Compound & System & Theory & Remark & Result \\
\hline
SiO2(101) (α-cristobalite, 4.9 single silanols/nm²) & reaction O-W(NtBu)2(NMe2)* + H2 → O-WH(NtBu)2* + HNMe2 (co-reactant's ligand exchange; following O-H* + W(NtBu)2(NMe2)2 → O-W(NtBu)2(NMe2)* + HNMe2; the grafted W is bonded to one O of the surface), lateral cell size 1.63 nm² & RPBE//r²SCAN+rVV10 & not checked against measurements & adsorption energy before reaction (negative if bound) 0.00 eV; reaction energy (from the separated reactants to the separated products) 0.42 eV; reaction energy (from the separated reactants to the separated products, at the best site found) 0.40 eV; reaction energy (from the separated reactants to the adsorbed products, before desorption) 0.30 eV; desorption energy of the gaseous product 0.11 eV \\
clean Ge(111)-2×2 with adatoms & reaction SiH2Br2(g) → SiH2Br* + Br* (dissociative adsorption; SiH2Br goes to the Ge rest atom and Br to the Ge adatom) at an adatom and the nearest rest atom (bare Ge and bare Ge), 1.66 nm² cell & rev-vdW-DF2//r²SCAN+rVV10 & not checked against measurements & adsorption energy before reaction (negative if bound) -0.42 eV; reaction energy (from the separated reactants to the product) -1.05 eV \\
Si(111), with one H on each top Si atom & etch step H(g) → H (on the site's neighbour Si), with none of the surface's bonds parted (the first reaction of H• near the Ge-Si back bond of (*Si)GeH2(OH)), 1.15 nm² cell & HSE06-D3(BJ)//r²SCAN+rVV10 & not checked against measurements & adsorption energy before reaction (negative if bound) -0.04 eV; reaction energy (from the separated reactants to the product) -0.52 eV \\
β-Si3N4(0001) with 6.0 NH2 and 6.0 NH per nm² & reaction N-H* + Ta(OEt)5 → N-Ta(OEt)4* + EtOH (first ligand exchange), 1.50 nm² cell & rev-vdW-DF2//r²SCAN+rVV10 & not checked against measurements & adsorption energy before reaction (negative if bound) -1.21 eV; reaction energy (from the separated reactants to the separated products) -0.10 eV; reaction energy (from the separated reactants to the adsorbed products, before desorption) -0.57 eV; desorption energy of the gaseous product 0.46 eV \\